We ran optB88-vdW//r2SCAN+rVV10 on the reaction O-H* + Ru(EtCp)2 → O-Ru(EtCp)* + EtCpH (Ru(EtCp)2 = bis(ethylcyclopentadienyl)ruthenium) at a full inhibitor layer of bis(dimethylamino)dimethylsilane (bound by SiMe2(NMe2)2 + H* → SiC4H12N* + C2H7N; 1.8 per nm²), less one molecule per cell, on amorphous Al2O3 with 7.2 OH/nm² (1.11 nm² supercell) (remark: not checked against measurements; an unconfirmed saddle; one patch of a glass that a learned potential made; the slab has a lower form) and found that its transition-state energy (relative to the separated reactants) is 0.39 eV, its activation barrier (from the adsorbed state) is 1.82 eV and its shift of the transition-state energy by the inhibitor (inhibited less uninhibited surface, each at its best site) is -0.15 eV.

We ran r²SCAN on Ti at the symmetric tilt GB in hcp Ru with boundary plane (20-21) and tilt axis [1-210] (solute coverage 1.39 atoms/nm²) (remark: this method missed its lab check) and found that its segregation energy from its most stable site in bulk Ru (negative if bound) (most stable site) is -0.49 eV.

We ran rev-vdW-DF2 on the surface reaction SiCH3* → CH3* + Si* on the Si-terminated TaSi2(10-12) surface (remark: this method missed its lab check) and found that its activation barrier from the adsorbed reactant is 1.60 eV.

We ran r2SCAN-D4//ωB97X-D3(BJ) on the gas-phase dissociative ionization e⁻ + Ni(dmamp) → Ni + dmamp⁺ (rearranged) + 2 e⁻ (dmamp: 1-dimethylamino-2-methyl-2-propoxo) (remark: not checked against measurements; the double hybrid and the other functionals disagree; an electronic state is unsure) and found that its thermochemical threshold energy at 0 K is 8.56 eV.

When the reaction CH3C(O)N* → CH3CO* + N* on Co(0001) is calculated with harmonic transition-state theory on rev-vdW-DF2 (remark: this method missed its lab check on barriers), the log10 of the forward rate constant in s⁻¹ (200 °C) is 4.4, the log10 of the forward rate constant in s⁻¹ (300 °C) is 5.7, the log10 of the forward rate constant in s⁻¹ (400 °C) is 6.7 and the log10 of the backward rate constant in s⁻¹ (300 °C, per site at unit coverages) is 7.1.

When an In atom (neighbours O at 2.10, 2.13, 2.16, 2.26, 2.27 and 2.29 Å; nearest metal In at 3.13 Å; 4.31 Å from the defect) at an O vacancy (charge +1; the missing O was bonded to 1 In and 2 Ga; nearest metals Ga at 1.7 Å, In at 2.1 Å, Ga at 2.1 Å, Ga at 3.2 Å and In at 3.2 Å) in amorphous oxide of In and Ga in the atomic ratio 3:1 is calculated with r²SCAN (remark: not checked against measurements; a learned potential made the glass; this method's Ga and In couplings were 30 to 70% too small in two measured radicals; the isotropic part lacks core polarization; this form is never the stable one in HSE06), the isotropic ¹¹⁵In hyperfine coupling is 103 MHz, the principal ¹¹⁵In hyperfine value (smallest in size) is 99.0 MHz, the principal ¹¹⁵In hyperfine value (middle in size) is 100 MHz and the principal ¹¹⁵In hyperfine value (largest in size) is 111 MHz.

We ran HSE06-D3(BJ)//r2SCAN+rVV10 on the etch reaction 1/2 Ga2O3(s) + 3 Hhfac(g) → Ga(hfac)3(g) + 1.5 H2O(g) of bulk Ga2O3 in C2/m (remark: only r2SCAN+rVV10 has a lab check's verdict) and found that its overall reaction energy per atom removed is -0.19 eV.

We ran harmonic transition-state theory on RPBE//rev-vdW-DF2 on cyclo[C(CH)CHCHCHCHCH]* + * → cyclo[C(C)CHCHCHCHCH]* + H* over Mo(110) and found that its log10 of the forward rate constant in s⁻¹ (200 °C) is 7.7, its log10 of the forward rate constant in s⁻¹ (300 °C) is 8.7, its log10 of the forward rate constant in s⁻¹ (400 °C) is 9.4 and its log10 of the backward rate constant in s⁻¹ (300 °C, per site at unit coverages) is 5.8.

We ran LC-ωPBE-D3(BJ)/SMD//B3LYP-D4 with no outer waters on the aqueous conversion of [CdCl(OH)(H2O)3] (distorted trigonal bipyramidal, singlet) to [CdCl(OH)(H2O)2] (tetrahedral, singlet) (water in the balanced reaction taken as liquid) (remark: not checked against measurements) and found that its standard Gibbs energy change at 25 °C is -6.8 kJ/mol.

When an O atom (bonded to 2 In, 1 Ga and 1 Zn at 2.03 to 2.18 Å) in amorphous In-Ga-Zn oxide (In:Ga:Zn = 5:1:3) (defect-free, quenched sample 3) is calculated with r²SCAN (remark: such values missed their lab check; a learned potential made the glass), the quadrupole coupling C_Q of ¹⁷O is -2.43 MHz and the field-gradient asymmetry η is 0.39.

We ran transition-state theory on rev-vdW-DF2//r2SCAN+rVV10 (no better than guessing on published processes) on the initial uptake of SiCl4 with no inhibitor on unpassivated Si(100) with a p(2×2) asymmetric-dimer structure compared to a-Al2O3 with 7.2 OH sites per square nanometer (precursor gas at 10 Pa) (remark: this method missed its lab check on sticking probabilities; first steps on ideal surfaces, not a film's selectivity; one patch of a glass that a learned potential made; the slab has a lower form; this approach missed its lab check on selectivity; uptake on Al2O3 may be too high; uptake on bare Si may be too low) and found that its log10 of the uptake rate on bare Si over that on Al2O3 (400 °C) is -1.7 and its log10 of the uptake rate on bare Si over that on Al2O3 (500 °C) is -1.5.

When the osmium vacancy on the Os/Si-terminated (110) face of OsSi in the CsCl structure (bulk-terminated surface) is calculated with PBEsol + transition-state theory with r2SCAN vibrations (remark: the same calculation in r2SCAN missed its lab check on pure metals' adatoms; this ideal face wouldn't be stable in equilibrium), the log10 of the defect's own diffusion coefficient in cm²/s at 300 °C (along [001]) is -22.4, the log10 of the surface mass-transport diffusivity δD in cm³/s at 100 °C (along [001], stoichiometric crystal) is -44.8, the log10 of the surface mass-transport diffusivity δD in cm³/s at 300 °C (along [001], stoichiometric crystal) is -33.1 and the log10 of the surface mass-transport diffusivity δD in cm³/s at 400 °C (along [001], stoichiometric crystal) is -29.8.

We ran RPBE ΔSCF on r2SCAN+rVV10 geometries on an In atom (in CH3In; bonded to C, and to 2 Ni and 2 Si of the surface) of reacted InMe3 (split into CH3In (on Ni and Si) and 2 × CH3 (on Si)) on clean NiSi(010) slab (Miller indices referred to the Pnma cell with b shortest) (coverage 0.89 × 10¹⁴ cm⁻²) (remark: not checked against measurements; the thin slab distorts; the surface is metastable, as it has a lower form; other products may be lower) and found that its core-level In 3d5/2 binding-energy shift (relative to In bonded to 3 C in gaseous InMe3, after adding the adsorbate-free surface's work function) is -1.99 eV.

When a C atom (in C9H24HfN3; bonded to 3 H and N; one of 3 alike) of the adsorbed product of the step Hf(NEtMe)4 → Hf(NEtMe)3* + NEtMe* on p(2×2) asymmetric-dimer reconstruction of clean Ge(100) (coverage 0.78 × 10¹⁴ cm⁻²) is calculated with r2SCAN ΔSCF on r2SCAN+rVV10 geometries (remark: not checked against measurements; the product may have lower forms), the core-level C 1s binding-energy shift (relative to C bonded to 3 H and N in gaseous Hf(NEtMe)4) is -0.18 eV, the initial-state part of the C 1s shift (relative to C bonded to 3 H and N in gaseous Hf(NEtMe)4) is 1.50 eV and the final-state (screening) part of the C 1s shift (relative to C bonded to 3 H and N in gaseous Hf(NEtMe)4) is -1.68 eV.

When the reaction [C2H3O2]* + Ru(tmm)(CO)3 → [C2H3O2]Ru(tmm)(CO)2* + CO (Ru(tmm)(CO)3 = tricarbonyl(trimethylenemethane)ruthenium) at a full inhibitor layer of acetic acid (bound by AcOH + OH* → C2H3O2* + H2O; 5.6 per nm²) on Cu2O(100) model of the Cu native oxide, with 5.6 bridging OH sites per nm² (1.43 nm² slab cell, gas phase at 10 Pa) is calculated with transition-state theory on HSE06-D3(BJ)//r2SCAN+rVV10 (remark: not checked against measurements; an unconfirmed saddle; the separated products may be too high; with estimated vibrations), the log10 of the net rate per site in s⁻¹, ignoring competing reactions (150 °C) is -17.2, the log10 of the net rate per site in s⁻¹, ignoring competing reactions (250 °C) is -14.2 and the log10 of the net rate per site in s⁻¹, ignoring competing reactions (350 °C) is -12.1.

When adsorbed TaHCl4 + adsorbed H → adsorbed TaCl4 + adsorbed H2 on Al-terminated Al3Ta(110) is calculated with rev-vdW-DF2, the Ta-H distance in the transition state (breaking bond) is 2.49 Å, the H-H distance in the transition state (forming bond) is 0.78 Å, the magnitude of the transition state's imaginary frequency (rigid slab) is 379 cm-1, the net Bader charge on the adsorbate in the transition state is -1.54 e and the zero-point correction to the forward barrier is -0.01 eV.

When Ta in place of one Co atom 0.1 Å below the Co/Si-terminated CoSi(100) surface is calculated with rev-vdW-DF2 (remark: this method missed its lab check on pure metals; the clean slab may be magnetic), the substitution energy (Ta taken from solid Ta, Co returned to ferromagnetic solid Co) is 1.63 eV.

We ran GGA-PBEsol on off-center O on W's site in W5Si3 in I4/mcm (the 4b W site) (remark: not checked against measurements; may not be converged with the cell's size) and found that its formation energy relative to that of O's most stable site (extreme W-rich limit, where a native defect costs no energy) is 0.38 eV, its formation energy relative to that of O's most stable site (extreme Si-rich limit, where a native defect costs no energy) is 0.00 eV and its formation energy relative to that of O's most stable site (chemical potentials midway between their two extremes) is 0.00 eV.

We ran LDA on polar orthorhombic (Pca21) HfO2 with Nd on 6.25% of the cation sites and compensating vacancies on 1.56% of the O sites ((001) film at +2% biaxial strain, one quasi-random Hf30Nd2O63 cell, single domain, axis 1 the long one and 3 along the polarization as counted from fluorite) (remark: not checked against measurements) and found that its piezoelectric constant d33,f of a clamped film (along its normal) is -6.06 pm/V.

When the Σ3 (55-7)/(-1-13)[1-10] asymmetric tilt grain boundary in fcc Rh is calculated with r²SCAN, the radius of the largest interstitial hole, to the nearest nucleus is 2.12 Å.

When an O atom (bonded to 1 In and 3 Zn; 3.10 Å from the defect) at an O vacancy (charge +2; the missing O was bonded to 1 In, 1 Ga and 1 Zn; nearest metals In at 2.6 Å, Zn at 2.7 Å, Zn at 2.8 Å, Ga at 2.9 Å and In at 3.1 Å) in a-InGaZnO4 cooled at a rate of 270 × 10¹² K/s is calculated with HSE06 on r2SCAN geometries (remark: such values missed their lab check; a learned potential made the glass; includes a lasting rearrangement of the glass), the quadrupole coupling C_Q of ¹⁷O is -2.56 MHz.

When SiCl2 adsorbed on Si(100)-(2×1), with one Cl on each dimer atom (coverage 0.85 per nm², intact) is calculated with HSE06-D3//r2SCAN+rVV10 (remark: not checked against measurements; at best metastable, as a reacted form is lower in r2SCAN+rVV10), the adsorption energy (negative if bound) is -0.37 eV.

When the gas-phase dissociation SnMe(OH) → SnMe + OH is calculated with PBE0-D3(BJ)//ωB97X-D3(BJ) (remark: not checked against measurements), the bond dissociation energy at 0 K is 3.81 eV.

We ran RPBE on r2SCAN+rVV10 geometries on one Ti atom on free-standing pristine monolayer h-BN, at 4% biaxial tension (remark: the same calculation in r2SCAN+rVV10 missed its lab check) and found that its binding energy (at its deepest site, against the free atom, positive if bound) is 0.59 eV and its energy relative to the free atom (at the transition state for passing through) is 2.63 eV.

We ran LAK + Boltzmann transport with a constant mean free path on rhombohedral Ga7Cs in R-3m, rhombohedral (at the r2SCAN equilibrium geometry) (remark: the same calculation in r2SCAN missed its lab check; so anisotropic that a polycrystal's value can lie far from the mean) and found that its apparent carrier density from the size of the mean Hall coefficient at 295 K is 0.0972 ×10²² cm⁻³ and its Hall mobility at 295 K per nm of mean free path is 11.7 cm²/(V s).

When an isolated pair of neutral Na and Au atoms (lowest electronic state found, spin-unrestricted) is calculated with scalar-relativistic r2SCAN (remark: spin-contaminated, so the true ground state's may differ), the net number of unpaired spins (1.2 Å apart) is 0.00 and the net number of unpaired spins (1.3 Å apart) is 0.00.

We ran r2SCAN-D4//ωB97X-D3(BJ) on the product complex of the gas-phase silylation Co(acac)2 + SiH4 → Co(SiH3)(acac) + Hacac (quartet; Hacac: acetylacetone (enol), acac: acetylacetonate) (remark: not checked against measurements) and found that its enthalpy at 298 K relative to the separated reactants is 81.1 kJ/mol.

We ran DD-RSH-CAM on an Au atom occupying an Al lattice site in AlAs (remark: spin-orbit coupling matters here, and is left out; less sure for a partly filled d or f shell) and found that its transition level above valence band (+1/0) is 0.29 eV, its transition level below conduction band (+1/0) is 1.94 eV, its transition level above valence band (0/-1) is 0.89 eV, its transition level below conduction band (0/-1) is 1.34 eV, its transition level above valence band (-1/-2) is 1.43 eV and its transition level below conduction band (-1/-2) is 0.81 eV.

We ran LAK + Boltzmann transport with a constant mean free path on hexagonal CsC8 in P6/mmm, hexagonal (at the r2SCAN equilibrium geometry) (remark: the same calculation in r2SCAN missed its lab check; so anisotropic that a polycrystal's value can lie far from the mean) and found that its apparent carrier density from the size of the mean Hall coefficient at 295 K is 1.31 ×10²² cm⁻³ and its Hall mobility at 295 K per nm of mean free path is 2.11 cm²/(V s).

We ran r2SCAN + harmonic transition-state theory on a regular O atom near the interface of amorphous Al2O3 on bixbyite In2O3(001) (0.1 Å into the amorphous Al2O3 from interface 1, total charge +1, reaction: O-H → H on another O, sought towards the channel's middle) (remark: one path at one site in one model; only H's modes are counted, with one too many at the saddle; no tunnelling; not checked against measurements) and found that its kinetic isotope effect on the reverse rate, hydrogen over deuterium (at 125 °C) is 1.9 and its kinetic isotope effect on the reverse rate, hydrogen over deuterium (at 400 °C) is 1.5.

When the reaction O-[C3H9Si]* + RuCp2 → O-Ru(C5H5)* + [C3H9Si]C5H5 (RuCp2 = bis(cyclopentadienyl)ruthenium) at a full inhibitor layer of (dimethylamino)trimethylsilane (bound by SiMe3(NMe2) + H* → SiC3H9* + C2H7N; 2.8 per nm²), less one molecule per cell, on amorphous SiO2 with 4.1 OH/nm² (1.45 nm² supercell) is calculated with r2SCAN+rVV10 (remark: an unconfirmed saddle; one patch of a glass that a learned potential made; the slab has a lower form), the reacting Si-C distance at the transition state is 2.16 Å, the reacting Ru-O distance at the transition state is 2.56 Å, the reacting Si-O distance at the transition state is 2.12 Å, the reacting Ru-C distance at the transition state (shortest of 5) is 2.16 Å and the reacting Ru-C distance at the transition state (longest of 5) is 2.55 Å.

We ran HSE on an Y atom occupying a Ge lattice site in alpha-quartz GeO2 in P3121, trigonal (remark: the host's gap may be too narrow; not checked against measurements) and found that its transition level above valence band (+1/-1) is 1.99 eV and its transition level below conduction band (+1/-1) is 3.87 eV.